Calculated properties

A Sc<sub>Si</sub>-O<sub>C</sub> pair in 4H-silicon carbide (4H polytype, charge 0, spin 1/2, on the hexagonal site of C and the quasi-cubic site of Si, about C1 symmetry, nucleus: C with 4 Si at 1.86 to 1.89 Å, 1.86 Å from the atom with the most spin, the higher in isotropic coupling's size of 2 such) was studied in DFT-HSE06, where its ¹³C isotropic hyperfine parameter a<sub>iso</sub> equals 23.5 MHz, its b(¹³C) (where A∥ = a + 2b) equals 5.36 MHz, its net spin within the atom's Voronoi cell equals 0.058 electrons, its l = 0 projected spin population in the atom's PAW sphere equals 0.004 electrons and its p-projected spin magnetization within the atom's PAW sphere equals 0.022 electrons.

A V<sub>C</sub>-Si<sub>C</sub> pair in cubic diamond (carbon) (charge -1, spin 1/2, about C2h symmetry, nucleus: C with 4 C at 1.53 to 1.55 Å, 2.47 Å from the atom with the most spin, mean of 4 alike) was studied in DFT-HSE06, where its ¹³C isotropic hyperfine parameter a<sub>iso</sub> equals 6.28 MHz, its b(¹³C) (where A∥ = a + 2b) equals 2.00 MHz, its net spin within the atom's Voronoi cell equals 0.013 electrons, its l = 0 projected spin population in the atom's PAW sphere equals 0.001 electrons and its p-projected spin magnetization within the atom's PAW sphere equals 0.009 electrons.